Simulation summary

According to HSE, a neutral Co monovacancy in CoAuAgSn2 [P3m1] (30-atom cell) has a density of states within about 0.4 eV of the Fermi level of 0.324 states/eV per atom, a spin polarisation near the Fermi level of -7.08 % and a largest spin moment on one atom of 1.670 μB.

At the HSE level, F replacing O (2-fold site) in CdPtRh2O6 [Cmmm] (1 in 24) shows a density of states within about 0.4 eV of the Fermi level of 0.280 states/eV per atom.

At the rev-vdW-DF2 level, Te replacing Se in La5CSe4 [I4] (1 in 12) shows a density of states within about 0.4 eV of the Fermi level of 0.438 states/eV per atom.

At the GGA-PBEsol level, a neutral N monovacancy (site 1 of 3) in Hf5ZrN5 [C2/m] (33-atom cell) shows a density of states within about 0.4 eV of the Fermi level of 0.375 states/eV per atom.

At the HSE level, a neutral Ca monovacancy (12-fold site) in Ba4Ca3Mg [P4/mmm] (32-atom cell) shows a density of states within about 0.4 eV of the Fermi level of 1.126 states/eV per atom.

According to r²SCAN, a neutral O monovacancy (site 2 of 4) in WRuIr2O8 [Cmm2] (24-atom cell) has a density of states within about 0.4 eV of the Fermi level of 0.418 states/eV per atom.

At the r²SCAN level, F replacing N in NbMoN2 [P63/mmc] (25% F) shows a density of states within about 0.4 eV of the Fermi level of 0.357 states/eV per atom.

At the GGA-PBEsol level, substitutional Ba in α-tantalum metal (1 in 32) shows a density of states within about 0.4 eV of the Fermi level of 1.226 states/eV per atom.

At the SCAN level, ZrNbV2Ge2 [P4mm] shows a density of states within about 0.4 eV of the Fermi level of 0.460 states/eV per atom.

According to GFN1-xTB (tight binding), In substituting for Mo (site 2 of 2) in ZrMo3S8 [P-6m2] (1 in 9) has a density of states within about 0.4 eV of the Fermi level of 0.290 states/eV per atom.

According to TM, a neutral Ge monovacancy (next to 2 Ge and 2 Si) in Ge3Si8C [Cm] (36-atom cell) has a density of states within about 0.4 eV of the Fermi level of 0.125 states/eV per atom.

At the r²SCAN level, TaRh2Al [I4/mmm] shows a density of states within about 0.4 eV of the Fermi level of 0.410 states/eV per atom.

At the LDA level, P replacing Te (next to 3 Re) in TaRe3S4Te4 [R3m] (1 in 16) shows a density of states within about 0.4 eV of the Fermi level of 0.398 states/eV per atom.

At the GGA-PBEsol level, Mn3Co5Ni2 [P4/mmm] (remark: not the ground state; doubtful) shows a density of states within about 0.4 eV of the Fermi level of 1.401 states/eV per atom and a spin polarisation near the Fermi level of -5.31 %.

According to r2SCAN-L, RhPdO2 [R-3m] has a density of states within about 0.4 eV of the Fermi level of 0.247 states/eV per atom.

At the r2SCAN+SOC level, CaScPt2Ga2 [P-3m1] shows a density of states within about 0.4 eV of the Fermi level of 0.520 states/eV per atom.

At the AM05 level, Bi substituting for Sn (site 1 of 3) in LaPtSn2 [P21/m] (1 in 16) shows a density of states within about 0.4 eV of the Fermi level of 0.374 states/eV per atom.

According to GGA-PBEsol, BeAg2GeTe4 [Fmm2] has a density of states within about 0.4 eV of the Fermi level of 0.337 states/eV per atom.

At the r²SCAN level, neutral antisite Hf on the Ti sublattice (3-fold site) in ordered Hf0.5Ti1.5C [P63/mmc] (48-atom cell) shows a density of states within about 0.4 eV of the Fermi level of 0.571 states/eV per atom.

At the OFR2 level, a neutral interstitial H atom in TiNb2Cu [P4mm] (32-atom cell) shows a density of states within about 0.4 eV of the Fermi level of 1.005 states/eV per atom.

At the HSE level, Au replacing Mg in Mg2Pd8Zn [P4/mmm] (25% Au) shows a density of states within about 0.4 eV of the Fermi level of 0.502 states/eV per atom.

At the r2SCAN+SOC level, Ti3VGe4Si4 [C2] shows a density of states within about 0.4 eV of the Fermi level of 0.324 states/eV per atom.

According to r2SCAN+D3(BJ), TiWCu [P4/nmm] has a density of states within about 0.4 eV of the Fermi level of 0.507 states/eV per atom.

At the r2SCAN-L level, Ti3TaCoAl5 [P4mm] shows a density of states within about 0.4 eV of the Fermi level of 0.702 states/eV per atom.

At the r²SCAN level, C replacing N (site 2 of 5) in ordered Zr0.375Ti0.625N [F222] (1 in 16) shows a density of states within about 0.4 eV of the Fermi level of 0.408 states/eV per atom.

According to HSE12, neutral antisite Si on the Ge sublattice (next to 4 Ge, 5 Pd and 1 Zr) in ZrPd3Ge3Si [Pm] (32-atom cell) has a density of states within about 0.4 eV of the Fermi level of 0.331 states/eV per atom.

According to HSE, N replacing C (site 2 of 6) in Al4Hf2ZrC6 [R3m] (1 in 24) has a density of states within about 0.4 eV of the Fermi level of 0.065 states/eV per atom.

According to r²SCAN, Nb2Cu4AlGa [P4/mmm] has a density of states within about 0.4 eV of the Fermi level of 0.503 states/eV per atom and an energy of mixing from NbCu2Al and NbCu2Ga in the P4/mmm structure of -1.387 meV/atom.

At the r²SCAN level, In substituting for Al (site 1 of 4) in AgAl7 [R-3m] (1 in 28) shows a density of states within about 0.4 eV of the Fermi level of 0.336 states/eV per atom.

According to LDA, Cu6BiO8 [Fm-3m] has a density of states within about 0.4 eV of the Fermi level of 0.556 states/eV per atom.

According to r²SCAN, neutral antisite Si on the Sc sublattice in ScMnRuSi2 [I-4m2] (25-atom cell) has a density of states within about 0.4 eV of the Fermi level of 0.400 states/eV per atom, a spin polarisation near the Fermi level of 8.75 %, a net spin moment of the cell of 14.62 μB and a largest spin moment on one atom of 3.036 μB.

According to optPBE-vdW, W substituting for V (site 1 of 2) in TaNbV2O6 [R3] (1 in 8) has a density of states within about 0.4 eV of the Fermi level of 0.483 states/eV per atom, a spin polarisation near the Fermi level of 17.33 %, a net spin moment of the cell of 13.86 μB and a largest spin moment on one atom of 2.114 μB.